crystal, system, functional, remark, result
the reaction cyclo[CH(O)CHCHCHCH]* → CHCHCHCHCHO* on Ir(111), -, r2SCAN+rVV10//rev-vdW-DF2, the same calculation in rev-vdW-DF2 missed its lab check, activation barrier relative to the adsorbed reactant 0.79 eV
hydroxylated α-Al2O3(0001) surface with 15.3 bridging OH groups per nm², "band of the skeletal bend at Mo bonded to five F and O (one mode per cell) at the reacting site before the step O-MoF5* + H2O → O-MoF4(OH)* + HF (earlier: MoF6 binds at O-H and loses F as HF), 1.4 nm² per periodic cell", PBEsol, "not checked against measurements; less sure, as it couples to atoms that were held; rough, from few k-points", "integrated IR absorption intensity per cell, summed over both in-plane polarisations 1.9 km/mol"
low-density amorphous InGaZnO4 (5.53 g/cm³), "O atom (bonded to 1 In and 2 Ga; 2.75 Å from the defect) at interstitial H (charge -1; as H on metal; nearest metals Ga at 1.5 Å, Ga at 2.5 Å, Zn at 2.8 Å, Ga at 3.3 Å and Ga at 3.4 Å)", LAK on r2SCAN geometries, such values missed their lab check; a learned potential made the glass; usually not the lowest form at this charge; includes a lasting rearrangement of the glass, ¹⁷O quadrupolar coupling constant C_Q 5.58 MHz
"methylated amorphous SiO2 (a model of SiOCH), with 2.8 Si-CH3 and 1.4 OH per nm²", "reaction O-H* + Ru(cymene)(chd) → O-Ru(chd)(cymene·H)* (Ru(cymene)(chd) = (1,3-cyclohexadiene)(p-cymene)ruthenium) at a full inhibitor layer of bis(dimethylamino)dimethylsilane (bound by SiMe2(NMe2)2 + H* → SiC4H12N* + C2H7N; 0.7 per nm²), 1.45 nm² cell", rev-vdW-DF2//r2SCAN+rVV10, not checked against measurements; one patch of a glass that a learned potential made; the slab may have a lower form, adsorbed-product state energy with respect to the isolated reactants 0.36 eV
amorphous indium gallium oxide with an atomic In:Ga ratio of 3:1, "O atom (neighbours In at 2.02 Å (which has 4 O), In at 2.06 Å (6 O), In at 2.22 Å (6 O); 3.05 Å from the defect) at an O vacancy holding one H (charge +1; as H on metal; the missing O was bonded to 3 In and 1 Ga; nearest metals Ga at 1.8 Å, In at 2.3 Å, In at 2.4 Å, In at 2.8 Å and In at 3.7 Å)", HSE06 ΔSCF on r2SCAN geometries, "not checked against measurements; a learned potential made the glass; without the cell's charged background, about 0.2 eV higher per unit of positive charge", oxygen 1s core-level binding energy minus its mean value in the film without defects 0.34 eV
bare Cu(111) slab, "RuO4 adsorbed on a full inhibitor layer of hexafluoroacetylacetone (enol) (bound by Hhfac → C5HO2F6* + ½ H2; 2.7 per nm²), less one molecule per cell,, in-plane cell area 1.48 nm²", transition-state theory on rev-vdW-DF2//r2SCAN+rVV10, not checked against measurements; with estimated vibrations, "Arrhenius activation energy E_a,des for desorption of the intact molecule, T = 250 °C 2.62 eV; base-10 logarithm of the rate constant for desorption of the intact molecule in s⁻¹ at 150 °C -14.2; base-10 logarithm of the rate constant for desorption of the intact molecule in s⁻¹ at 250 °C -8.2; base-10 logarithm of the rate constant for desorption of the intact molecule in s⁻¹ at 350 °C -4.2"
MoO(N(CH3)2)/Mo(110), -, optB88-vdW//rev-vdW-DF2, the same calculation in rev-vdW-DF2 missed its lab check, "formation energy relative to Mo(s), CH4(g), NH3(g), H2O(g) and H2(g) -0.31 eV"
amorphous SiOCN with 11% H (modelled as Si40O40N18C10H14), "reaction Si-O + NH3 → Si-NH2 + H-O of one molecule with one Si-O bond, at one 1.63 Å bond picked as typical, with the attacked Si bonded to 1 O, 2 N and 1 C, and the leaving O to 2 Si at an angle of 114° to the bond", r2SCAN+rVV10, this method missed its lab check on reaction energies; the glass is a bond-switching model, "ΔG_r (T = 25 °C, p_i = 1 bar for every gas) 2.28 eV; ΔG_r (T = 400 °C, p_i = 1 bar for every gas) 2.90 eV; ΔG_r (T = 900 °C, p_i = 1 bar for every gas) 3.69 eV"
a-Si3N4 with 4.3 NH2/nm² and 4.3 NH/nm², "reaction N-H* + RuCp2 → N-Ru(C5H5)* + CpH (RuCp2 = bis(cyclopentadienyl)ruthenium), 1.16 nm² surface unit cell, gas-phase pressure of 10 Pa", transition-state theory on HSE06-D3(BJ)//r2SCAN+rVV10, r2SCAN+rVV10 missed its lab check on sticking probabilities; its edge-sharing tetrahedra may be unusually reactive; one patch of a glass that a learned potential made; the slab has a lower form, "log10 of the net rate per site in s⁻¹ at 150 °C, ignoring competing reactions -22.2; log10 of the net rate per site in s⁻¹ at 250 °C, ignoring competing reactions -18.1; log10 of the net rate per site in s⁻¹ at 350 °C, ignoring competing reactions -15.2; log10 of the net rate per site in s⁻¹ at 450 °C, ignoring competing reactions -13.2"
vanadium–lanthanum neutral-atom pair in isolation, "interaction energy as a fraction of the bare internuclear repulsion, lowest state identified", scalar-relativistic r2SCAN, not checked against measurements, φ(r = 0.7 Å) 0.0231; φ(r = 0.8 Å) 0.0164; φ(r = 0.9 Å) 0.0116
gaseous CH2C≡CH, name: propargyl radical, r2SCAN-D4//ωB97X-D3(BJ), -, adiabatic ionization potential 8.85 eV
Ce-doped antipolar orthorhombic Pbca HfO2 with 6.25% of the cation sites occupied by Ce, "Hf30Ce2O64 SQS supercell, one configuration, matched to the polar phase's (001) plane at +2% biaxial strain, own lowest-energy orientation", r²SCAN, not checked against measurements, "pseudocubic lattice parameter, shortest axis 4.960 Å; pseudocubic lattice parameter b_pc, with a_pc ≤ b_pc ≤ c_pc 5.159 Å; largest of the three pseudocubic cell lengths 5.374 Å"